Calculated properties

| crystal | system | theory | remark | result |
|---|---|---|---|---|
| ZrCr2 on diamond(110) | - | r²SCAN with HSE06 band edges | this method failed its lab check | electron barrier 4.00 eV; hole barrier 1.30 eV |
| film of Ni2Si(001) on Pt2Si(101) | - | r²SCAN+rVV10 | - | work of separation 3.16 J/m²; shortest distance across 2.29 Å; contact potential -0.47 eV |
| ML GaTe/Sb(0001) | - | r²SCAN+rVV10 | - | unrelaxed work of separation 0.210 J/m²; spacing 3.722 Å; work function of the contact 4.071 eV; change of vacuum level on adding the sheet -0.118 eV |
| substitutional In impurity (Ge or Si site) at the Ge-on-Si(110) interface | at a coverage of 1.59 × 10¹⁴ atoms cm⁻² | HSE06 | - | energy relative to the main interface site (in place of Si, in the interior of Si) 0.44 eV; energy relative to the main interface site (in place of Ge, in the first atomic layer of Ge) 0.08 eV; energy relative to the main interface site (in place of Ge, in the second atomic layer of Ge) 0.00 eV; energy relative to the main interface site (in place of Ge, in the interior of Ge) -0.04 eV |
| interface between RuGa and ZnSe(110) | - | r2SCAN | - | interface energy 0.97 J/m² |
| CdGeAs2(110) grown on AgAlSe2(110) | - | HSE06 | not checked against measurements | valence offset (film less substrate) 1.02 eV; conduction offset (film less substrate) -0.83 eV |
| MgSiAs2(110) grown on AgGaSe2(110) | - | HSE06 | not checked against measurements | valence offset (film less substrate) 0.24 eV; conduction offset (film less substrate) 0.59 eV |
| chlorine in an interstitial site at the dimer-containing SiO2/Si(001) interface | at a coverage of 1.69 × 10¹⁴ atoms cm⁻² | HSE06 | energies inside the insulator are largely the cost of charging the slab; a lone dopant may differ; an idealized interface; this method failed its lab check | energy relative to the main interface site (as an interstitial, in the interior of Si) 2.79 eV; energy relative to the main interface site (as an interstitial, in the interface) 0.00 eV; energy relative to the main interface site (in place of O, in the interface) -0.15 eV |
| film of Ni3B(011) on RbTmO2(10-14) | - | r²SCAN+rVV10 with HSE06 band edges | this method failed a lab check: a barrier's change between two metals on one substrate; 4f levels left out | electron barrier 1.88 eV; hole barrier 3.24 eV |
| a-Si0.8Al0.2O0.76N0.76 on GaN | - | r2SCAN | a learned potential made the glass | insulator density 2.576 g/cm³; insulator's optical permittivity 2.961 |
| a-Ta0.7Sc0.3O2.2 on GaN | - | r²SCAN with hybrid band edges | a learned potential made the glass; this method failed a lab check: barrier for electrons | electron barrier 1.565 eV |
| ZrIr3 on O-terminated diamond(001) | - | r2SCAN | - | interface energy -1.55 J/m² |
| nickel in ruthenium | - | r2SCAN | - | slope of the stacking-fault energy -22.198 mJ/m² per at.%; stacking-fault energy of the pure metal 702.062 mJ/m²; volume added per dissolved atom -2.390 Å³ |
| substitutional Si impurity (Ga or In site) at the In0.25Ga0.75As/GaAs(001) interface | at a coverage of 1.56 × 10¹⁴ atoms cm⁻² | r2SCAN | - | segregation energy (from the interior of GaAs) -0.06 eV; segregation energy (from the interior of In0.25Ga0.75As) 0.03 eV; partition energy (inside In0.25Ga0.75As less inside GaAs) -0.09 eV |
| AlN(11-20) grown on AlInN2(010) [wurtzite (10-10)] | - | r²SCAN+rVV10 with HSE06 band edges | - | valence offset (film less substrate) -0.93 eV; conduction offset (film less substrate) 2.20 eV |
| BiOs deposited on a-HfO2 | - | r2SCAN | a learned potential made the glass | work function of the parted electrode 3.885 eV; unrelaxed work of separation 0.152 J/m² |
| film of GdInO3(10-10) on KAs(001) | - | r²SCAN+rVV10 | - | work of separation 0.93 J/m²; shortest distance across 2.50 Å; interface dipole 1.83 eV |
| Fm-3m DyH2(111) on Cmcm BaPdS2(110) | - | r²SCAN+rVV10 with HSE06 band edges | this method failed a lab check: a barrier's change between two metals on one substrate; 4f levels left out | electron barrier -0.06 eV; hole barrier 1.26 eV |
| trigonal Pr2O3(0001) grown on ThOSe(001) | - | r²SCAN+rVV10 with HSE06 band edges | 4f levels left out | valence offset (film less substrate) -0.31 eV; conduction offset (film less substrate) 3.58 eV |
| a-Ti0.6Si0.4O1.45N0.36 on GaN | - | r2SCAN | a learned potential made the glass | insulator density 2.805 g/cm³; insulator's optical permittivity 3.745 |
| MgSe0.75Te0.25/Hg0.625Cd0.375S on GaSb(001) | - | HSE06 with spin–orbit coupling | - | electron barrier from the first layer into the second -1.897 eV; hole barrier from the first layer into the second -0.257 eV; calculated first layer's gap 2.912 eV; calculated second layer's gap 0.759 eV |
| amorphous Be0.6Zr0.4O1.4 on GaN | - | r²SCAN with hybrid band edges | a learned potential made the glass | hole barrier 1.33 eV |
| In0.5Al0.1875Ga0.3125As/AlAs1−xSbx (x = 0.4375) heterojunction, (110) orientation, at the in-plane lattice constant of InP | - | HSE06 with spin–orbit coupling | - | electron barrier from the first layer into the second 0.657 eV; hole barrier from the first layer into the second -0.014 eV; calculated first layer's gap 0.921 eV; calculated second layer's gap 1.565 eV |
| film of TiN(100) on RbLuSe2(10-14) | - | r²SCAN+rVV10 | this method failed a lab check: work of separation | work of separation 0.74 J/m² |
| interface between LaPt2 and GaN(10-10) | - | r²SCAN with HSE06 band edges | this method failed its lab check | electron barrier 1.39 eV; hole barrier 1.76 eV |
| Sc substituting for Al, Ga or In at the In0.5Al0.5P/In0.5Ga0.5P(001) interface | at a coverage of 1.55 × 10¹⁴ atoms cm⁻² | r2SCAN | - | segregation energy (from the interior of In0.5Ga0.5P) -0.01 eV; segregation energy (from the interior of In0.5Al0.5P) -0.03 eV; partition energy (inside In0.5Al0.5P less inside In0.5Ga0.5P) 0.02 eV; shift of the band offsets (In0.5Al0.5P less In0.5Ga0.5P) 0.02 eV |
| R32 Ni3Se2(01-12) on I-42d CdGeAs2(101) | - | r²SCAN+rVV10 | this method failed a lab check: work of separation | work of separation 0.98 J/m² |
| film of Cr3Si(100) on Zr2Ni(110) | - | r²SCAN+rVV10 | - | work of separation 4.46 J/m²; shortest distance across 2.43 Å; contact potential 0.55 eV |
| TiC(111)/4H-SiC(000-1) interface with Pt substituted for Ti | at a coverage of 0.76 × 10¹⁴ atoms cm⁻² | r2SCAN | an idealized interface; this method failed its lab check on Si and Ge | segregation energy (from the interior of TiC) -1.22 eV; shift of the electron barrier (doped less clean) 0.30 eV |
| film of CoSn2(110) on CdBr2(0001) [4H polytype] | - | r²SCAN+rVV10 | this method failed a lab check: work of separation | work of separation 0.21 J/m² |
| AlAs1−xPx (x = 0.3125)/Al0.625Ga0.375As0.4375P0.5625 heterojunction, (001) orientation, at the in-plane lattice constant of AlAs0.6875P0.3125 | - | HSE06 with spin–orbit coupling | - | electron barrier from the first layer into the second 0.069 eV; hole barrier from the first layer into the second -0.121 eV; calculated first layer's gap 2.008 eV; calculated second layer's gap 1.956 eV |
| NiAs2 on β-Ga2O3(100) | - | r2SCAN | - | interface energy 1.33 J/m² |